Crystal  Space group  Functional  E − E(P63mc) [meV atom⁻¹]
BaPdO3  P63/mmc, hexagonal  OFR2  10.59